DFT results

r²SCAN+D3(BJ)+SOC run on cubic MgTiIrGa (space group F-43m, no. 216) (remark: doubtful) finished: me* = 1.10 m_0
MGGAC run on monoclinic As4Te3S3 (space group Cm, no. 8) (remark: doubtful) finished: me* = 0.32 m_0
DFT (LDA) run on hexagonal BaGa4O7 (space group P63/m, no. 176) finished: me* = 0.30 m_0
DFT-r2SCAN run on orthorhombic Lu2S2Te (space group Immm, no. 71) (remark: doubtful) finished: me* = 0.35 m_0